Simulation summary

Compound  Symmetry  Theory  Remark  Result
Ti2IrNiCu2Al2  P-4m2  vdW-DF3-opt1  -  density of states within about 0.2 eV of the Fermi energy 0.651 states/eV per atom
MgLaLuSiO6  R3  LMBJ  doubtful  hole effective mass mh* harmonically averaged over directions 2.027 mₑ